Computed values

## Sr3RhP2 in Pnma
r²SCAN+rVV10 results
plasma frequency: 2.04 eV
rms Fermi velocity: 3.41 ×10⁵ m/s
resistivity times mean free path: 43.7 ×10⁻¹⁶ Ω m²
lowest plasma frequency: 0.35 eV
highest plasma frequency: 3.48 eV
resistivity times mean free path along best axis: 15.4 ×10⁻¹⁶ Ω m²

## CaBi₂O(PO₄)₂ in Pnma, orthorhombic
r²SCAN shifted to the HSE06 gap results
onset of direct absorption at 1 per μm: 4.00 eV
calculated onset above band gap: 0.12 eV
onset of direct absorption at 10 per μm: 4.65 eV
direct absorption at 589 nm: 0.00 per μm
efficiency of an ideal solar cell 0.5 μm thick by direct absorption: 0.0 %

## LiPbSbS3 in P21/m
hybrid DFT (HSE06) results
calculated least direct gap: 1.44 eV
calculated band gap with spin-orbit coupling: 1.20 eV
calculated least direct gap with spin-orbit coupling: 1.25 eV

## In5BrCl4 in I4/m
r²SCAN+rVV10 results
mean electron mass: 0.46 electron masses

## Y₃ZnAl₃ in C2/m, monoclinic
DFT (r2SCAN) results
remark: metallic, and in good metals electrons carry most of the heat
bulk over shear modulus: 1.48
longitudinal sound speed: 5.61 km/s
transverse sound speed: 3.35 km/s
mean sound speed: 3.70 km/s
Debye temperature: 386 K
minimum lattice thermal conductivity: 0.84 W/(m K)

## LaBe₃P₃ in Pnma, orthorhombic
DFT (r2SCAN) results
states at the Fermi level: 0.017 per eV per atom

## YCrAl5 in P4/mmm
DFT (r2SCAN) results
plasma frequency: 4.95 eV
rms Fermi velocity: 6.98 ×10⁵ m/s
resistivity times mean free path: 14.8 ×10⁻¹⁶ Ω m²
lowest plasma frequency: 4.62 eV
highest plasma frequency: 5.56 eV
resistivity times mean free path along best axis: 11.8 ×10⁻¹⁶ Ω m²

## KCrO3(IO3) in P21/c
r²SCAN+rVV10 results
electrons per atom (filled shells, O 2p): 4.8
band centre from the valence band top (filled shells, O 2p): -1.98 eV